Computed values

formula  symmetry  system  functional  remark  result
Ta3NbTi2C6  No. 5  -  MACE-MPA-0 (machine-learned potential)  -  cell volume per atom 10.9 Å3/atom
SiSn  P3m1  -  HSE06@PBE  -  computed lowest direct band-gap energy E_dir 0.924 eV
WVO4  No. 31  -1.5% (010) biaxial strain  rSCAN  -  computed band gap 0.00 eV
Pb2SnTiO6  No. 123  -  DFT-PBE  -  D_calc 8.475 g/cm^3; average nearest-neighbour interatomic distance 2.155 Å; a 4.058 Å; cell parameter along the c axis 8.055 Å; average distance from the Sn site to its 6 nearest neighbors 2.050 Å
TaNb2C3  No. 187  (0001) biaxial strain, ε∥ = +2.4%, ε⊥ = 0  PET-MAD-S 1.6 (machine-learned potential)  -  E(ε) − E(0) 26.54 meV atom⁻¹; mean in-plane stress σ∥ (positive = tensile) 12.45 GPa
PbTi2HfS6  P4/mmm  -  DFT-PBE  -  cell volume per atom 20.3 Å3/atom
Sr6SnPbO2  No. 225  -  SevenNet-0 (machine-learned potential)  -  longitudinal wave speed cL in a polycrystal 3.670 km s⁻¹; aggregate shear-wave velocity VS 1.968 km s⁻¹; elastic-constant Debye temperature TD 215.1 K
ZrNbN2  No. 187  +1.5% (0001) biaxial strain  DFT (LDA)  -  DOS near EF (about ±0.2 eV) 0.426 states/eV per atom; ⟨vF⟩ 4.235 10⁵ m/s; E(ε) − E(0) 9.533 meV atom⁻¹; mean in-plane stress σ∥ (positive = tensile) 9.439 GPa
NbSeF2  No. 123  -  DFT-PBEsol  -  D_calc 4.305 g/cm^3; average nearest-neighbour interatomic distance 2.136 Å; a 4.051 Å; cell parameter along the c axis 4.934 Å; average distance from the Se site to its 2 nearest neighbors 2.467 Å
Bi5SbSe2Te7  No. 156  -0.5% (0001) biaxial strain  r2SCAN+D3(BJ)  -  a 4.296 Å; cell parameter along the c axis 30.99 Å; D_calc 7.436 g/cm^3; average nearest-neighbour interatomic distance 3.039 Å; d_min(Se–first shell) 2.887 Å; largest Se–ligand distance in the first coordination shell 3.102 Å
AlGa5Se6  -  two-dimensional (2D) nanosheet, -1.5% equibiaxial in-plane strain  DFT-PBEsol  doubtful  electron affinity (EA) 3.67 eV
YAlO3  Imma  -  DFT-PBEsol  -  hole effective mass (harmonic mean over directions) 0.969 m0
Fe4Pd  No. 139  -  revPBE  -  DOS near EF (about ±0.2 eV) 0.863 states/eV per atom; spin polarization near the Fermi level -69.04 %; maximum local spin moment 2.904 μ_B
Y3Ga2Al3N8  No. 6  fixed In3Ga2Al3N8 cell  AM05  -  computed lowest direct band-gap energy E_dir 2.375 eV
scandium tantalate (ScTaO4)  No. 65  -  DFT (r2SCAN)  -  hole effective mass (harmonic mean over directions) 2.081 m0
Mn5ZnO8  No. 216  -  DFT (r2SCAN)  -  magnetic moment 1.50 μB/atom